Simulation summary

Formula & Space group & System & Theory & Remark & Result \\
\hline
O8 Si1 Zr3 & P2/m, no. 10 & under 10 GPa pressure & PBEsol & - & average electron effective mass 0.69 m_0 \\
As1 Br3 Mg2 Pb1 & P4/mmm, no. 123 & - & PBE & without LO-TO splitting & highest Γ-point phonon frequency 177 cm⁻¹ \\
PtPI & - & sheet & PBEsol & doubtful & electron affinity χ 3.81 eV \\
Fe1 Mn3 Sb4 & P2/m, no. 10 & - & MS2 & - & magnetic moment 1.50 μB per atom \\